Calculated properties

r²SCAN+rVV10 gives NH4N2SO2F5 (P21/m) a mean Bader effective charge QB of N of -0.35 e, a mean Bader effective charge QB of H of 0.51 e, a mean Bader effective charge QB of S of 3.60 e, a mean Bader effective charge QB of O of -0.57 e and a mean Bader effective charge QB of F of -0.69 e.
r2SCAN predicts that YScMo2C3 (Cm) has a NN Mo–C separation of 2.01 Å, a NN Sc–C separation of 2.31 Å and a NN Y–C separation of 2.36 Å.
r2SCAN predicts that Y2Pd3AgGe4 (yttrium palladium silver germanide) (P-4m2) has a Vzz(Y) of 3.38 ×10²¹ V/m², an asymmetry parameter of the electric field gradient at Y of 0.14, a Vzz(Ag) of -0.28 ×10²¹ V/m² and an asymmetry parameter of the electric field gradient at Ag of 0.00.
r²SCAN+rVV10 gives Tl(NO3)3·3H2O (R-3) an effective mass of electrons of 1.30 mₑ.
r2SCAN predicts that potassium tantalum fluoride (Pnma) has an effective mass of electrons of 20.00 mₑ.
r²SCAN+U predicts that NiPd(BO3)2 (R-3) has an atomic volume of 9.0 Å^3/atom.
r2SCAN predicts that Ir4Ag2B3 (iridium silver boride) (Amm2) has an atomic volume of 12.5 Å^3/atom.
r²SCAN + SOC predicts that ScPSe4 (P-1) has a spin-splitting energy ΔE (VB) of 0.00 meV, a spin-splitting parameter α of the valence band of 0.00 eV Å, a conduction-band spin splitting Δc of 0.00 meV and a coefficient α of the linear-in-k spin splitting in the conduction band of 0.00 eV Å.
r2SCAN gives intermetallic ScHfAl2 (P4/mmm) an unscreened Drude plasma energy of 4.60 eV, a minimum principal-axis bare plasma energy ħω_p,min of 4.19 eV, an energy of the lowest plasmon mode of 15.78 eV, a solar absorptivity of the opaque material of 43 %, a light transmittance τv of a 10 nm layer of 25 % and a spectral width of the indefinite-permittivity range of 0.00 eV.
r2SCAN gives diopside (calcium magnesium disilicate) a mean Bader effective charge QB of Ca of 1.63 e, a mean Bader effective charge QB of Mg of 1.77 e, a mean Bader effective charge QB of Si of 3.32 e and a mean Bader effective charge QB of O of -1.67 e.
r²SCAN+rVV10 gives LiHgO (lithium mercury oxide) (C2/m) a ⟨V_Bader⟩(Li) of 3.2 Å3, a ⟨V_Bader⟩(Hg) of 24.4 Å3 and a ⟨V_Bader⟩(O) of 14.9 Å3.
r2SCAN predicts that Au8Si (gold silicide) (I4/mmm) has a real part of the dielectric constant at a wavelength of 633 nm of -14 and an imaginary dielectric function ε2(633 nm) of 8.7.
r²SCAN+rVV10 gives C12H28Cl2CuN4O2 (P-1) an E_hull of 163 meV/atom, a cohesive energy of the solid of 4.14 eV per atom and a crystal density of 1.65 g cm⁻³.
r²SCAN+U predicts that Ca3Cr2O7 (calcium chromium oxide) (I4/mmm) has a ratio of bulk modulus to shear modulus of 1.94, a longitudinal speed of sound of 8.27 km s⁻¹, a shear-wave speed cs of 4.57 km s⁻¹, a mean sound velocity vm of 5.09 km s⁻¹, a ΘD of 676 K and a glass limit of κ_lat of 1.9 W/m·K.
r²SCAN+U shifted to the HSE06 gap predicts that Li3Ni(CO3)(PO4) (P21/m) has a long-wavelength refractive index of 1.64, an optical permittivity ε_opt of 2.68, a refractive index n (λ = 589 nm) of 1.65, a long-wavelength birefringence of 0.092, a birefringence at 589 nm of 0.097 and an Abbe value of 62.
r2SCAN gives Mg2PdSn2 (C2/m) a DOS(EF) (with SOC) of 0.33 per eV per atom.
r²SCAN+U predicts that Cu2Fe3Nb(PO4)6 (P1) has a magnetic moment per atom of 0.14 μB/atom.
r2SCAN predicts that Sc2Ni4Al3 (Cmce) has a real part of the dielectric constant at a wavelength of 633 nm of -5.4 and an imaginary dielectric function ε2(633 nm) of 18.
r2SCAN predicts that Pd5AgAl6 (P2/m) has a CIE L* of 66, a color coordinate a* of 42, a CIE b* of -5 and a C* value in CIELAB color space of 43.
r2SCAN predicts that Ba2GaAl4Si3 (barium gallium aluminum silicide) (P-4m2) has a formation enthalpy of -0.30 eV per atom.
r2SCAN gives Ca2CuGe6 (calcium copper germanide) (Amm2) an imaginary part of the interband dielectric function at 3 eV of 13 and an imaginary part of the interband dielectric function at 5 eV of 7.4.
r2SCAN gives Sc4FeGa3 (P4/mmm) a magnetic moment per atom of 0.12 μB/atom.
r²SCAN+rVV10 gives C16H17ClO2Sn (Cc) an elastic stiffness constant C11 of 13.3 GPa, an elastic stiffness constant C12 of 9.5 GPa, an elastic stiffness constant C13 of 8.3 GPa, an elastic stiffness constant C22 of 17.6 GPa, an elastic stiffness constant C23 of 8.9 GPa and an elastic stiffness constant C33 of 21.9 GPa.
r2SCAN predicts that intermetallic CaPt6Ga12 (R-3m) has a Pt 5d electron count per atom (filled states) of 8.9, a platinum 5d band centre (filled states only, Fermi level at zero) of -4.16 eV, a Ga 4s electron count per atom (filled states) of 1.1, a gallium 4s band centre (filled states only, Fermi level at zero) of -7.05 eV, a Ga 4p electron count per atom (filled states) of 2.2 and a gallium 4p band centre (filled states only, Fermi level at zero) of -4.27 eV.
r2SCAN predicts that LaMgNi2Ge2 (P-3m1) has a CIE L* of 69, a color coordinate a* of 2, a CIE b* of -1 and a C* value in CIELAB color space of 2.
r2SCAN predicts that intermetallic Ta4Nb4V (I4/mmm) has a Ta 5d electron count per atom (filled states) of 4.0, a tantalum 5d band centre (filled states only, Fermi level at zero) of -1.80 eV, a Nb 4d electron count per atom (filled states) of 4.3, a niobium 4d band centre (filled states only, Fermi level at zero) of -1.68 eV, a V 3d electron count per atom (filled states) of 3.8 and a vanadium 3d band centre (filled states only, Fermi level at zero) of -1.57 eV.
r2SCAN predicts that intermetallic Sr2Rh4ZnGa3 (P-4m2) has a spectral width of the indefinite-permittivity range of 0.00 eV and an interband ε2 averaged over 800–2500 nm of 40.
r2SCAN predicts that LaMgB3O7 (Cmme) has a G of 124 GPa, an E of 308 GPa, a negative ratio of transverse to axial strain of 0.24, a crystal density of 4.66 g cm⁻³, a bulk modulus of 196 GPa and an elastic anisotropy index Aᵁ of 0.16.
r²SCAN+U gives Ra2Cu2CmNbO8 (P4/mmm) a NN Nb–O separation of 1.96 Å, a NN Cu–O separation of 2.00 Å, a minimum Cm–O interatomic distance of 2.49 Å and a NN Ra–O separation of 2.85 Å.
r2SCAN gives NaCu2(SO4)2(OH)·H2O (Cm) an effective mass of electrons of 26.00 mₑ.
r²SCAN+rVV10 gives intermetallic BaCdBi2 (I4/mmm) a CIE L* of 70, a color coordinate a* of 0.00, a CIE b* of -10 and a C* value in CIELAB color space of 10.
r²SCAN+U gives K4Co3F12 (potassium cobalt fluoride) (C2/m) an E_hull of 4 meV/atom and a crystal density of 3.60 g cm⁻³.